First-principles data

Calculations on a Ta interstitial in diamond cubic Si (charge +2, spin 3/2, about Td symmetry, nucleus: Si with 4 Si at 2.34 to 2.36 Å, 4.83 Å from the atom with the most spin, mean of 4 alike) with DD-PBE0 on HSE06 geometries (remark: sensitive to the k-mesh) yield a Voronoi atomic spin population ρ of 0.030 electrons.